DFT results

tetragonal silver gallium sulfide | HSEsol | enthalpy of formation: -0.64 eV atom⁻¹; vs lab value: formation enthalpy -302.8 kJ/mol (298 K, EMF)
tetragonal Tl4InTe3 (#140) | r2SCAN+rVV10 | bulk elastic modulus: 32 GPa
Ti2VH6 (P-3m1) | GGA-PBE | enthalpy of formation: -0.40 eV atom⁻¹
triclinic BaPtSc2S6 (#2) | r2SCAN+rVV10 | net spin moment: 0.00 μB/atom
tetragonal Nb3Au2(110) surface (#139) | r²SCAN | specific surface energy: 1.80 J m⁻²
rhombohedral Mg2AlNbO6 (#146) | r²SCAN | density: 4.31 g/cm3 | cohesive energy (E_coh): 6.10 eV atom⁻¹
Ca2PdPb (Fm-3m) | GGA-PBE | net spin moment: 0.00 μB/atom
GaPO4 (C2) | r²SCAN | signed distance to the hull of all other phases (positive above): 29 meV/atom
hexagonal Ta4V5Cr3 (#187) | r²SCAN | bulk elastic modulus: 227 GPa
tetragonal MnFe4Al8 (#139) | r²SCAN | computed E_g: 0.00 eV
tetragonal U2Co2Al (#127) | r²SCAN | shear modulus: 33 GPa | Young modulus: 90 GPa
monoclinic cesium ruthenate (Cs2RuO4) (#12) | r2SCAN+rVV10 | density: 4.67 g/cm3 | signed distance to the hull of all other phases (positive above): 16 meV/atom | cohesive energy (E_coh): 4.32 eV atom⁻¹